DFT results

crystal	space group	method	electronic band gap used (HSE06 hybrid functional, spin-orbit effects included) [eV]
Hg2Cd2ZnTe5	I-4m2	r2SCAN's bands fitted to HSE06's (with spin-orbit coupling)	0.60